| compound | symmetry | system | method | remark | result | expt. |
|---|---|---|---|---|---|---|
| tetragonal platinum monosulfide (PtS) | P42/mmc, tetragonal | -0.75% biaxial strain in the (001) plane | PET-MAD-S 1.6 (machine-learned potential) | - | lowest zone-center optical phonon frequency (negative if imaginary) 108.5 1/cm | - |
| rhombohedral rubidium lanthanum sulfide (RbLaS2) | R-3m, rhombohedral | +0.8% uniaxial strain along [0001] | HSE06@PBE | - | calculated Eg (direct) 3.809 eV | - |
| tetragonal manganese indium tin carbide (Mn6InSnC2) | P4/mmm, tetragonal | - | DFT (PBEsol) | - | cell volume per atom 11.4 Å³/atom | - |
| tetragonal zirconium germanate (ZrGeO4) | I41/a, tetragonal | - | DFT (PBE) | - | second-order elastic constant C33 276.9 GPa; second-order elastic constant C44 65.69 GPa | - |
| CeC3O6H3 | R3m | -1% biaxial strain in the (0001) plane | DFT (PBEsol) | doubtful | average DOS within approximately ±0.4 eV of the Fermi level 0.512 states/eV per atom | - |
| tetragonal CdSbInS4 | I-4, tetragonal | - | DFT (PBEsol) | - | harmonic mean of the directional hole effective masses 0.649 mₑ | - |
| cobalt bromide (CoBr2) | - | two-dimensional crystal, +0.8% uniaxial strain along a shortest lattice vector | revPBE | - | calculated energy gap 0.20 eV | - |
| SrHfO3 | Imma | +1.5% biaxial strain in the (001) plane | DFT (PBE) | - | calculated energy gap 3.94 eV | unstrained SrHfO3 (cubic perovskite, Pm-3m): band gap = 6.1 eV |